Computed values

[HSE06 on r2SCAN geometries] amorphous InGaZnO4, In atom (with a share of the trapped electrons; neighbours O at 2.08, 2.19, 2.27 and 2.47 Å; nearest metal In at 2.82 Å; 1.87 Å from the defect) at an O vacancy (charge 0; the missing O was bonded to 3 In and 1 Ga; nearest metals In at 1.9 Å, In at 2.0 Å, In at 2.5 Å, Ga at 2.5 Å and Ga at 2.9 Å) (remark: such values missed their lab check, which had only other elements; a learned potential made the glass): ¹¹⁵In C_Q = -330 MHz, asymmetry parameter η of the electric field gradient tensor = 0.51